According to r2SCAN meta-GGA, La<sub>3</sub>ZnO<sub>6</sub> [#36] has an elastic shear modulus of 37 GPa and an E-modulus of 99 GPa. At the r2SCAN+rVV10 level, Sm(SeO4)(OH) [P-1] shows an elastic shear modulus of 25 GPa and an E-modulus of 67 GPa. According to r2SCAN meta-GGA, Ni<sub>3</sub>RuPt<sub>2</sub> [#12] has an elastic shear modulus of 111 GPa and an E-modulus of 287 GPa. At the r2SCAN meta-GGA level, NaY<sub>4</sub>Th<sub>3</sub>As<sub>6</sub>Te<sub>2</sub> [#166] shows an elastic shear modulus of 40 GPa and an E-modulus of 101 GPa. According to r2SCAN meta-GGA, Cs<sub>8</sub>K<sub>4</sub>La<sub>4</sub>H<sub>3</sub>F<sub>21</sub> [#2] has an elastic shear modulus of 10 GPa and an E-modulus of 26 GPa. According to r2SCAN meta-GGA, TlCd<sub>2</sub>O<sub>2</sub>(BO<sub>3</sub>) [#10] has an elastic shear modulus of 37 GPa and an E-modulus of 102 GPa. At the r2SCAN meta-GGA level, Th<sub>3</sub>TiN<sub>4</sub> [#47] shows an elastic shear modulus of 103 GPa and an E-modulus of 262 GPa. At the GGA-PBEsol level, Cr2Pt2N [P63/mmc] shows an elastic shear modulus of 120 GPa and an E-modulus of 318 GPa. At the r2SCAN meta-GGA level, KCuPtS<sub>3</sub> [#12] shows an elastic shear modulus of 26 GPa and an E-modulus of 67 GPa. At the r2SCAN meta-GGA level, LiMg<sub>2</sub>AlO<sub>4</sub> [#26] shows an elastic shear modulus of 113 GPa and an E-modulus of 277 GPa. At the r2SCAN meta-GGA level, FePd<sub>6</sub>Cu [#225] shows an elastic shear modulus of 56 GPa and an E-modulus of 153 GPa. At the r2SCAN meta-GGA level, Ba<sub>3</sub>P<sub>2</sub>Te<sub>6</sub> [#167] shows an elastic shear modulus of 5 GPa and an E-modulus of 14 GPa.